First-principles data

(110) HfPdCuIn surface (space group No. 216), 6.8 Å film; GGA-PBEsol; surface energy: 1.69 J/m2
Eu3Bi2S4F4 (space group No. 139), two-dimensional crystal, 1 layer; HSE06+D3(BJ); net moment: 1.59 μB/atom
Y2Cr2CSi2 (space group No. 12), substitutional Sb on the Si site, 1 in 8; PET-MAD-S 1.6 (machine-learned potential); substitution energy: 0.51 eV
(11-20) Al5As3Sb2 surface (space group No. 160), 4.1 Å film; LDA; electron affinity: 3.93 eV